Computed values

TlBS₃ [P2₁/c] by r2SCAN shifted to the HSE06 gap -> real part of the refractive index for E ∥ a at 589 nm 2.49, refractive index at 589 nm for light polarized along b 2.55, refractive index at 589 nm normal to the ab plane 2.68
Yb-Ga compound YbGa₅ [I4/mmm] by r2SCAN -> interband ε2 at 3 eV 26, interband ε2 at 5 eV 6.4
BiSbF₈ [P2₁/m] by r2SCAN+rVV10 -> shortest Sb–F distance 1.86 Å, shortest Bi–F distance 2.21 Å
Zr3NiAs2 [Pnma] by r2SCAN -> formation enthalpy -1.0 eV/atom
Sc-Pd-In compound Sc₂PdIn [P4/mmm] by r2SCAN -> Sc 3d partial density of states at the Fermi level per eV per Sc atom 0.69, Pd 4d partial density of states at the Fermi level per eV per Pd atom 0.22, In 5s partial density of states at the Fermi level per eV per In atom 0.034, In 5p partial density of states at the Fermi level per eV per In atom 0.32
Cr-Au-Ga compound CrAu₆Ga [Fmmm] by r2SCAN -> Ga NQCC (absolute value) 7.57 MHz, highest nuclear quadrupole resonance frequency of gallium 4.36 MHz
LaPtO3 [Pbcm] by r2SCAN -> avg. Bader vol. (La) 17.9 Å³, avg. Bader vol. (Pt) 19.3 Å³, avg. Bader vol. (O) 12.6 Å³
Mg2CuGa2 [C2/m] by r2SCAN -> Vzz at the Cu nucleus 2.27 ×10²¹ V/m², Cu-site field-gradient asymmetry parameter 0.35, Cu NQCC (absolute value) 12.1 MHz, highest nuclear quadrupole resonance frequency of copper 6.16 MHz
Li2Sr4Cd3P6 [Cmcm] by r2SCAN -> energy above hull (E_hull) 0.0 meV per atom, energy of cohesion 3.23 eV/atom, crystal density 4.32 g cm⁻³
RaCdOTe [P6₃mc] by r2SCAN+rVV10 -> shortest Cd–O distance 2.12 Å, shortest Ra–O distance 2.68 Å, shortest Cd–Te distance 2.84 Å
MgCu2Au8 [C2/m] by r2SCAN -> avg. Bader vol. (Mg) 5.5 Å³, avg. Bader vol. (Cu) 11.3 Å³, avg. Bader vol. (Au) 19.1 Å³
iridium zinc boride (Ir₂ZnB₂) [I4/mmm] by r2SCAN -> CIELAB lightness 69, CIE a* 5, colour coordinate b* -3, CIELAB chroma 6